Simulation summary

Formula; Symmetry; Case; Functional; Remark; Highest-frequency Γ mode without LO–TO splitting [cm^-1]
TiAlO3; R-3; +1% biaxial strain in the (0001) plane, other dimensions held; DFT (r2SCAN); without LO-TO splitting; 715
YTlSSe; #187; -3.6% strain along [0001], no Poisson relaxation; LC-ωPBE; without LO-TO splitting; 313
FrOsF6; #148; -; DFT-PBEsol; without LO-TO splitting; 663
CdZn4Se4Te; #8; at the lattice parameters of MgZn4Se4Te; DFT (r2SCAN); without LO-TO splitting; 225
MgHgO2; #194; -; DFT (LDA); without LO-TO splitting; 761
stannite copper cadmium tin sulphide; #121; +1.2% [100] uniaxial strain; PET-MAD-S 1.6 (machine-learned potential); without LO-TO splitting; 329
CdN6; C2; -; hybrid DFT (HSE06); without LO-TO splitting; 2238
Na2TlInI4; P2/m; -; DFT (r2SCAN); without LO-TO splitting; 133
TiZn2Si; #123; under biaxial strain of +2% in the (001) plane; DFT (r2SCAN); without LO-TO splitting; 308
ScPtCu; #107; -; DFT-PBEsol; without LO-TO splitting; 260
TaPO5; #129; at the lattice parameters of TaSbO5; DFT (r2SCAN); without LO-TO splitting; 975
TiSi3C4; #160; -; hybrid DFT (HSE06); without LO-TO splitting; 891
SrNiSO6; #149; -; HISS+SOC; without LO-TO splitting; 848
CaPdNiP2; #119; -; PET-OMat-S (machine-learned potential); without LO-TO splitting; 380
AgSbS2 (silver antimony disulfide); #62; -; r2SCAN+D3(BJ); without LO-TO splitting; 340
Rb3CuI2; #71; biaxially strained by +1.5% in the (001) plane, cell otherwise fixed; hybrid DFT (HSE06); without LO-TO splitting; 68
CaCo2Si2; #139; under biaxial strain of -1.2% in the (001) plane; hybrid DFT (HSE06); without LO-TO splitting; 422
CuBi2CrO6; C2/m; -; PET-OMat-S (machine-learned potential); "doubtful: it relaxed to a cell whose proportions differ from the given one's by over 8%; without LO-TO splitting"; 603
LiHg2BSe4; #82; under biaxial strain of -3% in the (001) plane; DFT (r2SCAN); without LO-TO splitting; 578
Y2ZnAl; P4/mmm; -; PET-OMAD-S (machine-learned potential); without LO-TO splitting; 236
Ba2IrZnN; #123; -; N12; without LO-TO splitting; 855
Mn3Al2Sn; P-3m1; -; DFT (r2SCAN); without LO-TO splitting; 274
FrBiCl6; R-3; -; PET-MAD-S 1.6 (machine-learned potential); without LO-TO splitting; 294
Ga7N3Sb4; R3; -; DFT-PBEsol; without LO-TO splitting; 507